{"formula": "dissociative electron attachment to gas-phase SnCl2(NH2) forming NH2⁻ and SnCl2", "xc": "B2GP-PLYP-D3(BJ)//ωB97X-D3(BJ)", "remark": "not checked against measurements", "thermochemical threshold energy at 0 K [eV]": 0.54}
{"formula": "low-density a-InGaZnO4 (ρ = 4.75 g/cm³)", "case": "Zn atom (bonded to 4 O; 3.15 Å from the defect) at an O vacancy holding one H (charge +1; as H on metal; the missing O was bonded to 1 In and 3 Zn; nearest metals Zn at 1.9 Å, In at 1.9 Å, Zn at 2.0 Å, Zn at 3.1 Å and Zn at 3.2 Å)", "xc": "r2SCAN", "remark": "not checked against measurements; a learned potential made the glass; without the cell's charged background, about 0.2 eV higher per unit of positive charge; with the core hole its sign may differ", "initial-state Zn 1s binding-energy shift (relative to its element's mean in the defect-free film) [eV]": -0.15, "initial-state Zn 1s binding-energy shift (relative to the same atom without the defect) [eV]": -0.13}
{"formula": "layered hexagonal (held flat) GaN with In on 41.7% of the cation sites", "case": "stress-free, one quasi-random Ga28In20N48 cell", "xc": "PBEsol", "remark": "not checked against measurements", "energy relative to the wurtzite phase [meV per formula unit]": 386.3}
{"formula": "ferroelectric orthorhombic HfO2", "case": "Li at an interstitial site (Li_i), using elemental reference phases for the atomic chemical potentials", "xc": "rev-vdW-DF2 with HSE06 band edges", "remark": "a lower state may be missing; not checked against measurements", "formation energy with Fermi level in mid gap [eV]": -0.16, "most stable charge with Fermi level in mid gap [e]": 1}
{"formula": "gaseous SiCl3(NHMe)⁻", "case": "doublet, anion of: trichloro(methylamino)silane", "xc": "ωB97X-D3(BJ)", "shortest Si-Cl distance (center to ligand) [Å]": 2.146, "longest Si-Cl distance (center to ligand) [Å]": 2.297, "Si-N distance [Å]": 1.733, "smallest Cl-Si-Cl angle [degrees]": 97, "largest Cl-Si-Cl angle [degrees]": 159, "smallest Cl-Si-N angle [degrees]": 92}
{"formula": "surface reaction SiI2* → SiI* + I* on the Ni-terminated δ-Ni2Si(100) surface (axes b < a < c)", "xc": "harmonic transition-state theory on RPBE//rev-vdW-DF2", "remark": "the saddle has no imaginary mode on a rigid slab", "log10 of the reaction probability per collision from the gas (300 °C)": 0.0}
{"formula": "methylated a-SiO2 (SiOCH model) with 2.8 Si-CH3 and 1.4 OH per nm²", "case": "reaction O-[C3H9Si]* + Ru(dmpd)2 → O-Ru(dmpd)* + [C3H9Si]dmpd (Ru(dmpd)2 = bis(2,4-dimethylpentadienyl)ruthenium) at a full inhibitor layer of (dimethylamino)trimethylsilane (bound by SiMe3(NMe2) + H* → SiC3H9* + C2H7N; 0.7 per nm²), A = 1.45 nm², P = 10 Pa", "xc": "transition-state theory on HSE06-D3(BJ)//r2SCAN+rVV10", "remark": "not checked against measurements; from a constrained structure, not a true saddle; one patch of a glass that a learned potential made; the slab may have a lower form; with estimated vibrations", "log10 of the rate constant of the reaction from the adsorbed state in s⁻¹ (250 °C)": -15.3}
{"formula": "substitutional P at the W site 5.1 Å below the Si-terminated (112) surface of tetragonal WSi2", "xc": "rev-vdW-DF2", "height of P above the clean surface's top atoms [Å]": -4.94, "displacement of P from the lattice site [Å]": 0.67, "distance from P to the nearest Si [Å]": 2.27, "distance from P to the nearest W [Å]": 2.75, "Bader charge of P [e]": -0.84, "largest displacement of a host atom [Å]": 0.31}
{"formula": "the reaction Al(C2H5)3F* → Al(C2H5)2F* + C2H5* on Al-terminated RuAl(100)", "xc": "harmonic transition-state theory on optB88-vdW//rev-vdW-DF2", "remark": "the same calculation in rev-vdW-DF2 missed its lab check on barriers; no saddle, as the path falls straight to the products", "log10 of the forward rate constant in s⁻¹ (200 °C)": 9.0, "log10 of the forward rate constant in s⁻¹ (300 °C)": 9.2, "log10 of the forward rate constant in s⁻¹ (400 °C)": 9.3, "log10 of the backward rate constant in s⁻¹ (300 °C, per site at unit coverages)": 7.1}
{"formula": "amorphous InZnO_x (In/Zn = 5/1)", "case": "O atom (bonded to 3 In; 2.97 Å from the defect) at an O vacancy holding one H (charge +1; as H on metal; the missing O was bonded to 3 In; nearest metals In at 2.1 Å, In at 2.3 Å, In at 2.5 Å, In at 3.1 Å and In at 3.2 Å)", "xc": "r2SCAN", "remark": "not checked against measurements; a learned potential made the glass; without the cell's charged background, about 0.2 eV higher per unit of positive charge; with the core hole its sign may differ", "initial-state O 1s binding-energy shift (relative to its element's mean in the defect-free film) [eV]": -0.43, "initial-state O 1s binding-energy shift (relative to the same atom without the defect) [eV]": 0.01}
{"formula": "the gas-phase reaction InCl2(OPh) → InCl2 + OPh", "xc": "ωB97M-V//PBE0-D3(BJ)", "remark": "not checked against measurements", "bond dissociation enthalpy at 298 K [kJ/mol]": 218.6, "Gibbs energy of reaction at 298 K and 1 bar [kJ/mol]": 168, "Gibbs energy of reaction at 500 K and 1 bar [kJ/mol]": 130, "Gibbs energy of reaction at 700 K and 1 bar [kJ/mol]": 92}
{"formula": "reaction Si2H6* + I* → SiH3SiH2* + HI* on the Cu(111) surface", "xc": "harmonic transition-state theory on RPBE//rev-vdW-DF2", "remark": "an adsorbate has partly split; close to its periodic image, so may depend on the cell's size; only an estimate, as no saddle converged", "log10 of the forward rate constant in s⁻¹ (200 °C, per site at unit coverages)": -2.3, "log10 of the forward rate constant in s⁻¹ (300 °C, per site at unit coverages)": 0.4, "log10 of the forward rate constant in s⁻¹ (400 °C, per site at unit coverages)": 2.3}